At the DLPNO-CCSD(T)/CBS//B3LYP-D4 plus ωB97M-V/SMD solvation level, the oxidation of the Si–H bond in Si(OH)F2-H by peracetic acid in aqueous solution (multistep oxidation in 1 M etchant with 3 extra explicit solvent waters) (remark: this method missed its lab check) shows a ΔG(separated reactants → reactant complex) at 25 °C of 22.9 kJ mol⁻¹, a first transition-state free energy with respect to infinitely separated reactants (silicon–oxygen bond formation and hydrogen transfer, 25 °C) of 47.5 kJ mol⁻¹, a G_rel of the 1st intermediate (adduct, T = 25 °C, referenced to separated reactants) of 46.2 kJ mol⁻¹, a second-intermediate free energy referenced to the free reactants (adduct, 25 °C) of 42.1 kJ mol⁻¹, a free energy of the Si–O bond-forming transition state TS3 relative to the isolated reactants at 25 °C of 60.0 kJ mol⁻¹ and a ΔG(separated reactants → adduct IM3) at 25 °C of 29.4 kJ mol⁻¹.
At the LC-ωPBE-D3(BJ)/SMD//B3LYP-D4 level, H3O⁺-assisted hydrolysis of Si(OH)3–N(CH3)2 (a cluster mimicking SiCN) at the Si–N bond in water (3 extra explicit H2O, [etchant] = 1 M, associative pathway) (remark: this method missed its lab check) shows a ΔG(separated reactants → reactant complex) at 25 °C of -23.1 kJ mol⁻¹, a ΔG_TS1 relative to the sum of the isolated reactants (Si–O bond making, T = 25 °C) of -10.1 kJ mol⁻¹, a Gibbs free energy change for forming the intermediate adduct from the separated reactants at 25 °C of -17.5 kJ mol⁻¹, a Gibbs free energy of TS2 (Si–N bond cleavage with 4 H transfers) relative to the separated reactants at 25 °C of 7.0 kJ mol⁻¹ and a ΔG_PC relative to isolated reactants (T = 25 °C) of -93.8 kJ mol⁻¹.
According to ωB97M-V/C-PCM//B3LYP-D4, Si-O bond breaking by HCl(aq) in SiO2 modeled as a Si(OSiH3)3-OH cluster (3 additional explicit water molecules, 1 M preassociated etchant, direct pathway without adduct formation) (remark: this method missed its lab check) has a ΔG(separated reactants → reactant complex) at 25 °C of 23.1 kJ mol⁻¹, a ΔG(TS) vs. isolated reactants at 25 °C (Si–Cl formation, Si–O scission, 2 H transfers) of 76.3 kJ mol⁻¹ and a ΔG_PC relative to isolated reactants (T = 25 °C) of 58.4 kJ mol⁻¹.
At the r2SCAN-D4/SMD//B3LYP-D4 level, the aqueous oxidation of the Si-H bond of Si(BH3⁻)(SiH3)(OH)-H (a cluster model of silicon with boron) by H2O2 (concerted oxidation with 3 additional explicit waters, etchant concentration 1 mol L⁻¹) (remark: this method missed its lab check) shows a ΔG(separated reactants → reactant complex) at 25 °C of 18.4 kJ mol⁻¹, a ΔG(separated reactants → TS) at 25 °C with Si–O/H–O forming, Si–H/O–O breaking and 4 H transferring of 71.2 kJ mol⁻¹ and a ΔG_PC relative to isolated reactants (T = 25 °C) of -420.4 kJ mol⁻¹.
At the DLPNO-CCSD(T)/CBS//B3LYP-D4 plus ωB97M-V/SMD solvation level, the aqueous cleavage of the Si-H bond of Si(OSiH3)(SiH3)2-H (a cluster model of silicon's native oxide) by HF (3 further explicit waters, etchant at 1 mol/L, associative path) (remark: this method missed its lab check) shows a ΔG(separated reactants → reactant complex) at 25 °C of 33.8 kJ mol⁻¹, a free energy of TS1 with respect to the isolated reactants at 25 °C (Si–F formation with 2 H transfers) of 69.8 kJ mol⁻¹, a Gibbs free energy change for forming the intermediate adduct from the separated reactants at 25 °C of 56.9 kJ mol⁻¹, a Gibbs free energy of TS2 (Si–H bond cleavage with H transfer) relative to the separated reactants at 25 °C of 84.8 kJ mol⁻¹ and a ΔG_PC relative to isolated reactants (T = 25 °C) of -52.3 kJ mol⁻¹.
At the r2SCAN-D4/SMD//B3LYP-D4 level, the scission of the Si-N bond of Si(NH2)3-N(SiH3)2 (a Si3N4 model cluster) by OH⁻ in aqueous solution (3 extra explicit H2O, [etchant] = 1 M, associative pathway) (remark: this method missed its lab check) shows a ΔG(separated reactants → reactant complex) at 25 °C of 27.7 kJ mol⁻¹, a ΔG_TS1 relative to the sum of the isolated reactants (Si–O bond making, T = 25 °C) of 58.4 kJ mol⁻¹, a Gibbs free energy change for forming the intermediate adduct from the separated reactants at 25 °C of 32.4 kJ mol⁻¹, a Gibbs free energy of TS2 (Si–N bond cleavage) relative to the separated reactants at 25 °C of 50.8 kJ mol⁻¹ and a ΔG_PC relative to isolated reactants (T = 25 °C) of -28.3 kJ mol⁻¹.
According to r2SCAN-D4/SMD//B3LYP-D4, the hydrolysis of the Si–C bond in Si(OH)3-CH(SiH3)2 (a cluster model of SiC or SiCO) by water in aqueous solution (microsolvated by 3 additional waters, in pure water, associative channel) (remark: this method missed its lab check) has a ΔG(separated reactants → reactant complex) at 25 °C of 5.9 kJ mol⁻¹, a Gibbs free energy change for forming the intermediate adduct from the separated reactants at 25 °C of 94.3 kJ mol⁻¹, a Gibbs free energy of TS2 (Si–C bond cleavage with 3 H transfers) relative to the separated reactants at 25 °C of 138.5 kJ mol⁻¹ and a ΔG_PC relative to isolated reactants (T = 25 °C) of -72.4 kJ mol⁻¹.
At the r2SCAN-D4/SMD//B3LYP-D4 level, the aqueous oxidation of the Si-Si bond of SiH2(SiH3)-SiH3 (a cluster model of silicon) by H2SO5 (3 further explicit waters, etchant at 1 mol/L, its parts already together, one-step oxidation) (remark: this method missed its lab check) shows a ΔG(separated reactants → reactant complex) at 25 °C of 32.1 kJ mol⁻¹, a Gibbs energy of the transition state relative to the separated reactants (2 Si-O bonds form, Si-Si breaks, O-O breaks and 2 H transfers, 25 °C) of 82.4 kJ/mol and a ΔG_PC relative to isolated reactants (T = 25 °C) of -450.8 kJ mol⁻¹.